Simulation summary

Compound  Space group  Case  Method  Remark  Electron effective mass [m_0]
SnSi3O6  R3  on the lattice of SnGe3O6  DFT (LDA)  -  1.50
Cu2In2O5Se2Sr3  I4/mmm  -  DFT-r2SCAN  -  0.16
NaYIn2I6  R3  -  DFT-r2SCAN  -  1.45
BaSi7P10  P1  -  DFT-r2SCAN  -  0.35
Cl5STaTl2  I4mm  -  LAK  -  1.57
Al15Hf5La3O37  Cc  -  DFT-PBEsol  doubtful: the cell isn't fully relaxed  1.79
rock-salt ClNa  -  -  DFT-r2SCAN  -  0.40
Al6GaInP8  Cm  -  DFT-PBEsol  doubtful  0.39
ClF3K2Pd  Amm2  -  DFT (LDA)  -  1.32
BiCd3Cl3  Pm  -  r2SCAN+D4  doubtful: the cells may differ in a second way, such as a distortion that only some of them made, so their differences needn't come from the stated change  0.32
C14H14NiO16  P-1  -  DFT-HSE06  -  2.24
HP3-S2Si  -  at 6 GPa  DFT-HSE06  -  0.39
F6HfInNa  P312  -  WC  -  0.74
wurtzite BeO  -  -1.2% uniaxial strain parallel to [1-100]  DFT-HSE06  -  0.58
BaNaNbO6Pb  F-43m  -  DFT-r2SCAN  -  0.29
Al3Ge2Mn3Si  Amm2  -  DFT-r2SCAN  -  1.02
CoH6LiPb  P3m1  -  MGGAC  -  1.05
Br3Cl2GeINa2  Cm  -  DFT-PBEsol  -  0.47
C18H8S4  P21/c  -  r2SCAN+D3(BJ)  -  2.06
C4H6N2Te3  P21/c  -  r2SCAN+D4  -  2.63
Ag3TlTiS4  P-43m  -  BEEF-vdW  -  1.30
AlFeH6K  P312  -  DFT (LDA)  -  1.42
Ca3O4Pb  Pm-3m  -  DFT (LDA)  -  0.71
Cd2Pb2SSe3  Cm  -  DFT-PBEsol  doubtful  0.20
Al4InP2Sb3  Imm2  [001] axis strained by +1.5%, remaining dimensions unchanged  DFT-PBEsol  -  0.13
La2ScAlO6  C2/m  -  DFT-r2SCAN  -  0.92
Al2Ga2N7Sc3  R3m  -1.2% uniaxial strain parallel to [11-20]  r2SCAN+D3(BJ)-ATM  doubtful  0.44
AlLu3O6  Cmc21  +2.4% biaxial strain parallel to (100)  DFT-PBEsol  -  0.35
Cu3K2P2Rb  R-3m  -  DFT (LDA)  -  0.41
Al2CaS4  I422  -  DFT-HSE06  -  0.45
InS2Sb  R3m  -0.75% biaxial strain parallel to (0001)  r2SCAN+rVV10  -  0.29
C8H18N2S4  C2/m  -  r2SCAN+D3(BJ)  -  1.55